{"formula": "P4/nmm InBi(001) on P63/mmc Ti2AlC(0001)", "xc": "r²SCAN+rVV10", "W_sep [J/m²]": 2.74, "shortest interatomic distance across the interface [Å]": 2.83, "Φ(InBi) − Φ(Ti2AlC) [eV]": -0.28}
{"formula": "film of NiAl(110) on anti-CdI2-structured Nb2C(0001)", "xc": "r²SCAN+rVV10", "W_sep [J/m²]": 4.29, "metal–substrate work of adhesion W_a (not exceeding 2σ_metal) [J/m²]": 4.00, "θ_c [deg]": 0, "interfacial distance [Å]": 2.19}